PBE gives triclinic FeBr$_3$ (iron bromide) (P1) a net magnetic moment μ of 0.62 μB per atom. r2SCAN predicts that hexagonal LuCoNi$_2$B$_2$ (lutetium cobalt nickel boride) (P6/mmm) has a net magnetic moment μ of 0.00 μB per atom. r2SCAN gives Lu2O2Te (P-3m1) a net magnetic moment μ of 0.00 μB per atom. PBE gives monoclinic Y-Sc-Ni compound YSc$_5$Ni$_2$ (P2$_1$/m) a net magnetic moment μ of 0.00 μB per atom.